First-principles data

| Crystal | Symmetry | System | Theory | Remark | Mean radial displacement of the defect's first coordination shell (positive outward) [Å] | Maximum atomic displacement in the host lattice [Å] |
|---|---|---|---|---|---|---|
| L21 TiMn₂Al | - | neutral point defect V_Ti, supercell of 32 atoms | r2SCAN | doubtful | -0.091 | 0.091 |
| Au3Bi5Sb | P31m | neutral Bi vacancy (3-fold site), 27-atom cell | PBEsol | - | -0.011 | 0.159 |
| MnAuZn2 | I-4m2 | neutral Zn-on-Mn antisite, 32-atom cell | PBEsol | - | 0.008 | 0.024 |
| CoPTe | Pmn21 | neutral Co-on-P antisite, 24-atom cell | r2SCAN | - | 0.006 | 0.170 |
| Pt5 Sb1 Sr1 | P-1 | neutral point defect V_Sr (18-fold site), supercell of 42 atoms | r2SCAN | - | -0.136 | 0.636 |
| Pd1 Rh2 Se4 | I4₁/amd | neutral point defect V_Rh, supercell of 28 atoms | r2SCAN | - | 0.010 | 0.081 |
| Au1 Sb1 Sn1 | F-43m | neutral point defect Sn_Au, supercell of 24 atoms | r2SCAN | - | 0.128 | 0.147 |
| ordered In₀.₅Al₀.₅P₀.₂₅Sb₀.₇₅ | Pm | neutral point defect Al_P, supercell of 32 atoms | r2SCAN | - | 0.060 | 0.169 |
| Sc2CS | R-3m | neutral C vacancy, 28-atom cell | r2SCAN | - | 0.144 | 0.148 |
| Au5 Cu2 Mn1 | Pbam | neutral point defect V_Cu, supercell of 32 atoms | r2SCAN | - | -0.013 | 0.047 |
| Ga2 Ni1 Rh4 Y1 | P4/mmm | neutral point defect Rh_Ni, supercell of 32 atoms | r2SCAN | - | 0.050 | 0.054 |
| Co1 Cu1 Ni1 Si1 | F-43m | neutral point defect Ni_Co, supercell of 32 atoms | r2SCAN | - | 0.005 | 0.017 |
| Al3 As4 Ga4 P3 | Imm2 | neutral point defect As_P (site 3 of 3), supercell of 28 atoms | r2SCAN | - | 0.058 | 0.063 |
| Mg3Hg2ZnTe6 | P3m1 | neutral Mg-on-Hg antisite (site 1 of 2), 36-atom cell | r2SCAN | - | -0.046 | 0.055 |
| ordered InP₀.₆₂₅As₀.₂₅Sb₀.₁₂₅ | Amm2 | neutral point defect V_In (site 2 of 4), supercell of 32 atoms | r2SCAN | - | -0.654 | 2.369 |
| C6 Nb3 V2 W1 | Pm | neutral point defect v_V (site 1 of 2), supercell of 24 atoms | r2SCAN | - | 0.033 | 0.174 |
| B1 Fe6 Ga2 | P31m | neutral point defect V_Ga, supercell of 27 atoms | r2SCAN | - | -0.040 | 0.105 |
| Ba1 Sb2 Sn4 | R-3m | neutral point defect V_Sn (4-fold site), supercell of 28 atoms | PBEsol | - | -0.129 | 0.314 |
| Hf6Ir5Rh | P-1 | neutral Ir vacancy (next to 7 Hf and 4 Ir), 24-atom cell | r2SCAN | - | 0.009 | 0.247 |
| Ni2AuSn2 | P3m1 | neutral Ni-on-Au antisite, 30-atom cell | r2SCAN | - | -0.080 | 0.179 |
| Ag1 Cu4 In1 | F-43m | neutral point defect Cu_Ag, supercell of 24 atoms | r2SCAN | - | -0.028 | 0.047 |
| Pd2 Pt1 Ru3 Si3 | Pm | neutral point defect V_Ru (next to 3 Pd, 2 Pt, 3 Ru and 5 Si), supercell of 36 atoms | r2SCAN | - | 0.010 | 0.229 |
| Ba2Au3Si | Pmm2 | neutral Si-on-Au antisite (next to 3 Au), 24-atom cell | r2SCAN | - | -0.303 | 0.329 |
| C1 N1 Ta1 W1 | P-6m2 | neutral point defect V_N, supercell of 32 atoms | r2SCAN | - | 0.004 | 0.044 |